{"formula": "WO((CH₃)₃CN) on W(110)", "xc": "rev-vdW-DF2", "remark": "this method missed its lab check", "ΔEf (vs. W(s), CH₄(g), NH₃(g), H₂O(g), H₂(g)) [eV]": 0.49}
{"formula": "alpha-quartz SiO₂", "case": "interstitial iron atom (Feᵢ), spin-polarized, total moment 3 μB at charge state +1 and 4 μB at charge state 0, not the lowest-energy structure but a metastable one at charge state +1", "xc": "DD-r2SCAN", "remark": "one vibration describes it poorly; such values missed their lab check", "Huang–Rhys factor for lattice relaxation after the charge-state change 0 → +1, evaluated in charge state +1": 74, "effective phonon frequency ħΩ for charge state +1 in the +1/0 configuration coordinate diagram [meV]": 49, "effective phonon frequency ħΩ for charge state 0 in the +1/0 configuration coordinate diagram [meV]": 24, "0 K emission peak width (FWHM) for capture of a VBM hole by the 0 charge state [eV]": 0.53}
{"formula": "a free-standing (011) film of 8 cation layers cut from polar orthorhombic (Pca21) Hf0.5Zr0.5O2", "case": "polar axis c, Hf and Zr in alternate planes, at -3% biaxial strain, with 1 × (OH⁻ added on the positive face and H⁺ added on the negative face) per 35 Å² cell", "xc": "PBEsol on r2SCAN+rVV10 geometries", "remark": "not checked against measurements; rough, as the bare film leaves this phase", "formation energy per pair of surface charges from the clean film and H₂O (negative when energetically favoured) [eV]": -0.480}
{"formula": "gaseous Zn(vinyl)2", "case": "name: divinylzinc", "xc": "binary-encounter-Bethe (BEB) theory on Hartree-Fock orbitals with an ωB97M-V threshold", "remark": "not checked against measurements", "ionization rate constant Kiz for Maxwellian electrons at Te = 2 eV [m³/s]": 4.7e-16, "ionization rate constant Kiz for Maxwellian electrons at Te = 3 eV [m³/s]": 3.4e-15, "ionization rate constant Kiz for Maxwellian electrons at Te = 5 eV [m³/s]": 2e-14, "ionization rate constant Kiz for Maxwellian electrons at Te = 10 eV [m³/s]": 9.3e-14}
{"formula": "interstitial O in amorphous In-Ga-Zn oxide (In:Ga:Zn = 3:1:1)", "case": "at a site where it rests at charge 0 as a peroxide ion, with O bonded to Ga at 2.08 Å, In at 2.11 Å, and O bonded to In at 2.18 Å, In at 2.24 Å, In at 2.43 Å", "xc": "HISS", "remark": "a learned potential made the glass; not checked against measurements, and a related check on crystals missed; one site in one model", "transition level (0/−2) below Ec [eV]": 1.46, "transition level (0/−2) above Ev [eV]": 1.77}
{"formula": "Al(CH3CH(CH3)O)(C2H5)2 adsorbed on Al-terminated γ-TiAl(110)", "xc": "detailed balance with unit sticking on r2SCAN+rVV10//rev-vdW-DF2", "remark": "the same calculation in rev-vdW-DF2 missed its lab check on binding energies; some starts fell apart, so it may be short-lived; the slab's lower magnetic state isn't used", "log10 k_des (s⁻¹) at 200 °C": -3.8, "log10 k_des (s⁻¹) at 300 °C": 0.3, "log10 k_des (s⁻¹) at 400 °C": 3.1}
{"formula": "reaction Rh(s) + O2(g) → RhO2(s)", "xc": "r2SCAN+rVV10//rev-vdW-DF2", "remark": "not checked against measurements", "electronic energy of reaction [eV]": -3.03, "reaction free energy at 200 °C with each gas at 1 bar [eV]": -2.04, "reaction free energy at 300 °C with each gas at 1 bar [eV]": -1.85, "reaction free energy at 400 °C with each gas at 1 bar [eV]": -1.66}
{"formula": "adsorbed CH₂ on bare Mo(110)", "case": "not dissociated, surface concentration 0.89E14 cm-2", "xc": "RPBE", "d_min(C_ads-Mo_surf) [Å]": 2.21}
{"formula": "the product complex of the gas-phase ligand exchange WOF4 + Al(CH3)3 → WO(CH3)F3 + Al(CH3)2F", "case": "singlet", "xc": "r2SCAN-D4//ωB97X-D3(BJ) (ωB97X-V for some structures)", "remark": "not checked against measurements", "enthalpy relative to the separated reactants at 298 K [kJ mol⁻¹]": -178.9}
{"formula": "gas-phase negative ion formation via e⁻ + S₂Cl₂ → SSCl + Cl⁻", "case": "parent molecule: disulfur dichloride", "xc": "ωB97M-V//ωB97X-D3(BJ)", "remark": "not checked against measurements", "0 K thermochemical threshold energy [eV]": -1.37}
{"formula": "isolated system of one neutral aluminum atom and one neutral niobium atom", "case": "lowest-energy electronic solution found, interaction potential in units of the bare nucleus–nucleus Coulomb energy", "xc": "scalar-relativistic r2SCAN", "remark": "not checked against measurements", "ratio of the interatomic potential to the unscreened nuclear Coulomb repulsion at 0.5 Å": 0.0692, "ratio of the interatomic potential to the unscreened nuclear Coulomb repulsion at 0.6 Å": 0.0462, "ratio of the interatomic potential to the unscreened nuclear Coulomb repulsion at 0.7 Å": 0.0327, "ratio of the interatomic potential to the unscreened nuclear Coulomb repulsion at 0.8 Å": 0.0242, "ratio of the interatomic potential to the unscreened nuclear Coulomb repulsion at 0.9 Å": 0.0183, "ratio of the interatomic potential to the unscreened nuclear Coulomb repulsion at 1 Å": 0.0136}
{"formula": "gas-phase reaction Pd(Me-amd)2 → Pd(Me-amd) + Me-amd", "case": "Me-amd: N,N'-dimethylacetamidinato", "xc": "PBE0-D3(BJ)", "remark": "not checked against measurements", "DH_298 (bond dissociation enthalpy) [kJ mol⁻¹]": 325.6, "reaction entropy change at 298 K, 1 bar [J/(mol K)]": 222}
{"formula": "InGaZnO₄", "sg": "P2/m", "case": "interstitial oxygen adjacent to tungsten replacing indium (Oᵢ–W(In)), cation-ordered structure, lowest-energy configuration for each charge state", "xc": "DFT-HSE06", "remark": "not checked against measurements", "transition level (+3/+1) above Ev [eV]": 1.48, "∂(ε(+3/+1) − E_VBM)/∂P [meV/GPa]": -21, "pressure coefficient of EC − ε(+3/+1) [meV/GPa]": 44}
{"formula": "reaction Cu(hfac)2* → Cu(hfac)* + hfac* on Al-terminated θ-CuAl2(001) precovered with 0.5 hfac per nm²", "case": "1.83 nm² cell, hfac: hexafluoroacetylacetonate", "xc": "harmonic transition-state theory on r2SCAN+rVV10//rev-vdW-DF2", "remark": "the same calculation in rev-vdW-DF2 missed its lab check on clean surfaces' barriers; an adsorbed state may be short-lived; it may split as it lands; the surface itself rearranges; no saddle was found on the path; may be too fast, as any rise to the separated fragments isn't counted", "log10 k_fwd (s⁻¹) at 200 °C": 12.7, "log10 k_fwd (s⁻¹) at 300 °C": 12.9, "log10 k_fwd (s⁻¹) at 400 °C": 13.0}
{"formula": "alpha-Al₂O₃", "sg": "R-3c", "case": "palladium replacing aluminum (Pd(Al)), μ_tot(q = -2) = 1 μB, μ_tot(q = -3) = 0 μB", "xc": "HISS + one-dimensional multiphonon theory with HSE06 coupling", "remark": "other routes probably dominate; such values missed their lab check badly, and real capture can be far faster", "σn (direct multiphonon, 300 K, q = -2) [cm²]": 2.9e-21}
{"formula": "SrNi₂Ge", "sg": "P6₃/mmc", "case": "r2SCAN-relaxed structure", "xc": "HSE06 + Boltzmann transport with a constant mean free path", "remark": "the same calculation in r2SCAN missed its lab check; so anisotropic that a polycrystal's value can lie far from the mean", "295 K ordinary Hall coeff. (low field, B along a, − for electrons, + for holes) [×10⁻¹⁰ m³/C]": -1.38, "ordinary Hall resistivity per unit field ρH/B at 295 K for weak B along c (negative for electron-like conduction) [×10⁻¹⁰ m³/C]": 0.588, "ordinary Hall effect (OHE) coefficient averaged over orientations at 295 K (weak field, negative for electrons) [×10⁻¹⁰ m³/C]": -0.727}
{"formula": "hcp-Zr symmetric tilt GB, GB plane (20-23), tilt axis [1-210]", "xc": "DFT-PBEsol", "remark": "not checked against measurements; the work of separation may be too high; may depend on the cell's size", "work of separation per unit area [J m⁻²]": 3.15}
{"formula": "clean Si(001)-2×1 with rebonded SB steps", "case": "reaction SiH3CH3(g) → SiH2CH3* + H* (dissociative adsorption) at two neighbouring rebonded atoms at a step's foot (bare Si and bare Si), 4.73 nm² cell", "xc": "RPBE//r2SCAN+rVV10", "remark": "not checked against measurements; a structure isn't fully relaxed; its electronic state is in doubt; the steps were kept buckled, though a level form with spins is lower in some methods", "reaction energy relative to the separated reactants [eV]": -1.74}
{"formula": "gaseous Te(NH2)⁻", "case": "singlet, anion of: amidotellurium", "xc": "ωB97X-D3(BJ)", "Te–N distance [Å]": 2.125}
{"formula": "the intermediate in the aqueous cleavage of the Si-O bond of Si(CH3)3-OSi(CH3)2(OSi(CH3)3) by OH⁻", "case": "3 further explicit waters, etchant at 1 mol/L, associative path; at this point: adduct", "xc": "ωB97M-V/SMD//B3LYP-D4", "Wiberg bond index (WBI) for the Si-O bond to the departing group": 0.46, "central Si atomic charge (IAO) [e]": 1.50, "net atomic charge of the leaving O from IAO population analysis [e]": -1.00}
{"formula": "amorphous In-Zn oxide (In:Zn = 2:1)", "case": "Zn atom (bonded to 4 O; 3.75 Å from the defect) at an O vacancy holding one H (charge +1; as H on metal; the missing O was bonded to 3 In and 1 Zn; nearest metals Zn at 2.2 Å, In at 2.2 Å, In at 2.3 Å, In at 2.3 Å and Zn at 3.4 Å)", "xc": "DFT-r2SCAN", "remark": "not checked against measurements; a learned potential made the glass; without the cell's charged background, about 0.2 eV higher per unit of positive charge; with the core hole its sign may differ", "initial-state Zn 1s core-level binding energy shift relative to the Zn average in the defect-free film [eV]": -0.23, "initial-state ΔBE(Zn 1s) vs. the same atom without the defect [eV]": -0.10}
{"formula": "the reaction NO* → N* + O* on Sc/Si-terminated ScSi(010) (axes c < a < b)", "xc": "harmonic transition-state theory on optB88-vdW//rev-vdW-DF2", "remark": "the same calculation in rev-vdW-DF2 missed its lab check on barriers", "log10 k_fwd (s⁻¹) at 200 °C": 13.0, "log10 k_fwd (s⁻¹) at 300 °C": 13.0, "log10 k_fwd (s⁻¹) at 400 °C": 13.0}
{"formula": "YRh₂Si₂", "sg": "I4/mmm", "case": "r2SCAN-relaxed structure", "xc": "r2SCAN + spin-orbit coupling + Boltzmann transport with a constant mean free path", "remark": "not checked against measurements", "transverse orbital magnetoresistance ratio averaged over three axes for field times mean free path of 100 T nm [%]": 0.84, "transverse orbital magnetoresistance ratio averaged over three axes for field times mean free path of 1000 T nm [%]": 21, "orbital Δρ∥/ρ0 averaged over three axes at Bℓ = 100 T·nm [%]": 0.40, "orbital Δρ∥/ρ0 averaged over three axes at Bℓ = 1000 T·nm [%]": 12}
{"formula": "tetragonal (P42/nmc) HfO2 with Lu on 6.25% of the cation sites and Ta on 6.25% of the cation sites", "case": "stress-free, one quasi-random Hf28Lu2Ta2O64 cell", "xc": "r2SCAN+rVV10", "remark": "the tetragonal cell is distorted, and is tetragonal only on average", "ρ [g/cm³]": 10.522, "effective phonon frequency of the polar modes [cm^-1]": 199}